First-principles data

At the r2SCAN+D3(BJ) level, ordered Sn0.5Ge0.5 (space group No. 216) (+1.6% biaxial strain in the (001) plane) shows a density of states within about 0.2 eV of the Fermi level of 0.014 states/eV per atom, an energy relative to the unstrained cell of 4.165 meV/atom and a mean in-plane stress, positive in tension of 1.461 GPa.